NiSeS (Pmn2_1), (110) surface; r2SCAN+rVV10; surface energy 0.6 J/m2
CsAu (Fm-3m), (311) surface; r2SCAN+rVV10; surface energy 0.3 J/m2
Mg6Pd5HfBr36 (P321), (0001) surface; r2SCAN; surface energy 0.0 J/m2
BaAg5Al7 (Imm2), (010) surface; r2SCAN; surface energy 0.9 J/m2
Ir2B (P6_3/mmc), (20-21) surface; r2SCAN; surface energy 2.1 J/m2
T2-MgAl2C2, (01-11) surface; r2SCAN+rVV10; surface energy 1.8 J/m2
Nb3Ru (Fm-3m), (331) surface; r2SCAN; surface energy 2.8 J/m2
MgHfTaN3 (R3m), (10-17) surface; r2SCAN; surface energy 1.8 J/m2
LiNbO3-type ZnGeO3, (10-14) surface; r2SCAN; surface energy 1.3 J/m2
Ti3Te2S4 (P-3m1), (0001) surface; r2SCAN+rVV10; surface energy 0.2 J/m2
CaSc2O4 (Pnma), (101) surface; r2SCAN; surface energy 1.5 J/m2
Ca3IrO6 (R-3), (11-20) surface; r2SCAN; surface energy 1.1 J/m2
ZnBe3Te4 (Pmn21), (120) surface; r2SCAN; surface energy 0.4 J/m2
ThTe4 (I422), (101) surface; r2SCAN+rVV10; surface energy 0.4 J/m2
ordered Ga0.5Al0.5O (R-3m), (0001) surface; r2SCAN; surface energy 0.8 J/m2
Ti4Ta7WRe3Al (Fm-3m), (311) surface; PBEsol; surface energy 2.8 J/m2
LaBi10CuTa4O28 (P1), (01-1) surface; r2SCAN; surface energy 0.6 J/m2
ScPd7 (Fm-3m), (100) surface; r2SCAN; surface energy 1.7 J/m2
TlSbF6 (R-3), (0001) surface; r2SCAN+rVV10; surface energy 0.3 J/m2
BaMg3(PO4)2(SO4) (P-3), (0001) surface; r2SCAN+rVV10; surface energy 0.2 J/m2
BaAuGe (P6_3/mmc), (10-13) surface; r2SCAN; surface energy 0.7 J/m2
Rb2HgI2Cl2 (P2_1/m), (10-1) surface; r2SCAN+rVV10; surface energy 0.2 J/m2
Mg3CdO4 (Pmn21), (120) surface; r2SCAN; surface energy 1.3 J/m2
CoNi2Si3 (Cmmm), (131) surface; r2SCAN; surface energy 1.8 J/m2
ordered Hf0.5Zr0.5O2 (Pc), (11-1) surface; r2SCAN; surface energy 1.4 J/m2
Pd5Au4Sn (P-4m2), (115) surface; r2SCAN; surface energy 1.1 J/m2
SrCu2Si2 (I4/mmm), (101) surface; PBEsol; surface energy 1.2 J/m2
BaCaPd4Si4 (P4/nmm), (001) surface, another cut; r2SCAN; surface energy 1.0 J/m2
CuAs2O4 (P4_2/mbc), (310) surface; r2SCAN+U; surface energy 0.2 J/m2
NaYTe2 (R-3m), (0001) surface; r2SCAN+rVV10 (remark: may be polar); surface energy 1.0 J/m2
Ca4Cu3Ga (Pm), (001) surface; r2SCAN; surface energy 0.8 J/m2
Cu4Mg4NiO9 (Cm), (401) surface; r2SCAN (remark: may be polar); surface energy 1.0 J/m2